DFT results

Task: estimate the DFT-r2SCAN result for the 13 O atoms (those within 4 Å of the defect) at an O vacancy (charge 0; the missing O was bonded to 2 Ga and 1 Zn; nearest metals Zn at 1.4 Å, Ga at 1.6 Å, Ga at 2.6 Å, Ga at 3.2 Å and Zn at 3.5 Å) in amorphous InGaZnO4 (cooled at 3 K/ps) (remark: not checked against measurements; a learned potential made the glass).
Answer: initial-state ⟨EB(defect) − EB(no defect)⟩ for the O 1s level of the same atoms -0.13 eV